Computed values

* Mg_Ga near the SiO2/GaN polar-face interfaces, Ga-face GaN(0001)/SiO2, interface no. 1, 3.5 Å on the GaN side: HSE06 (remark: one site in one model; shallow levels aren't counted) charge state stable throughout the band gap of GaN -1 e